Simulation summary

| Formula | Space group | Method | Remark | Result |
|---|---|---|---|---|
| V2BeO6 | C2, No. 5 | r2SCAN+rVV10 | - | volume 17.9 Å³ per atom |
| NaAsS2 | C2/c, No. 15 | GGA-PBEsol | without LO-TO splitting | maximum zone-center phonon frequency (no LO-TO splitting) 353 cm^-1 |